Crystal	Space group	Case	Theory	Remark	Formation energy from the elements [eV per atom]
UGeS	I4/mmm	-	PBEsol	-	-1.0
MoIrCu4	F-43m	-	HSE06	-	0.2
Mg6S2SeTe3	P3m1	-	PBEsol	-	-1.0
FeMoLu	Imma	-	SevenNet-0 (machine-learned potential)	-	-0.1
Sr2VSe4	I4/mmm	-	PBEsol	-	-1.3
HgSn2Cd2Te5	P-1	P-1 order with 56% unlike pairs	vdW-DF2	doubtful: it includes the strain energy of another functional's geometry	-0.1
GaBiO2S	P4mm	-	PBEsol+D3(BJ)	-	-1.4
PdPt2Ru8Mn	Amm2	-	r²SCAN+rVV10	not the ground state; doubtful: it includes the strain energy of another functional's geometry	0.1
AgBaSi6	P4/mmm	-	SOGGA11	-	0.1
Cs2SiS3	C2/m	-	SG4	-	-1.1
CuMg7O8	R-3m	-	MACE-MPA-0 (machine-learned potential)	-	-2.5
Ca6Fe2O	Fm-3m	-	r²SCAN	doubtful: the run may have ended in a false, metastable or unconverged electronic or spin state	-0.3
MoNbTaZrS8	Cm	-	rev-vdW-DF2	-	-1.2
Ga3Ag5	C2/m	-	r²SCAN	-	0.0
La3Zn2Sn2	Immm	-	MS-PBEl	doubtful: it includes the strain energy of another functional's geometry	-0.7
AlMg3B8	P6/mmm	-	PBEsol	-	-0.1